Computed values

Compound, Symmetry, System, Functional, Remark, Result
YLaNi4Ga2, P-6m2, -, SevenNet-l3i5 (machine-learned potential), without LO-TO splitting, top optical phonon 230 cm⁻¹
Mo3S4SeTe, Cm, at 2 GPa, r2SCAN+D3(BJ), -, lattice constant a 12.68 Å; lattice constant b 3.235 Å; lattice constant c 9.800 Å; density 6.088 g/cm³; mean distance to the nearest neighbour 2.437 Å; shortest distance from Mo to its first shell of neighbours 2.381 Å
CsRbTe, F-43m, -, DFT (LDA), -, mean electron mass 0.29 electron masses
NbMn4Pb, F-43m, -, HSE12s, -, elastic constant C44 40.91 GPa; largest spin moment on one atom 4.401 μB; Poisson's ratio (Hill average) 0.283; longitudinal speed of sound in a polycrystal 3.718 km/s; transverse speed of sound in a polycrystal 2.047 km/s; elastic Debye temperature 250.7 K